Crystal	Symmetry	Method	Density [g/cm³]	Mean distance to the nearest neighbour [Å]	Lattice constant a [Å]	Lattice constant c [Å]	Mean distance from the Ti site to its 6 nearest neighbours [Å]
Sr2SnTiO6	P4/mmm	DFT (PBE)	5.576	2.145	4.031	8.024	1.988